crystal & method & remark & log10 of an upper bound on the high-pressure rate constant in s⁻¹ at 200 °C & log10 of an upper bound on the high-pressure rate constant in s⁻¹ at 300 °C & log10 of an upper bound on the high-pressure rate constant in s⁻¹ at 400 °C \\
\hline
gas-phase reaction ScCp2(NMe2) → ScCp2 + NMe2 & a collision-limit estimate on ωB97M(2)//PBE0-D3(BJ) & not checked against measurements & -15.7 & -9.4 & -5.0 \\